* Sn on In's site with added F near the interface of amorphous HfO2 on amorphous In2O3, 0.3 Å into the amorphous In2O3 from interface 1: HSE06 (remark: one site in one model; a metastable level; the glass itself may hold the carrier; its depth differs with its charge; this method missed its lab check) Et − Ev (+1/0), a-In2O3 0.79 eV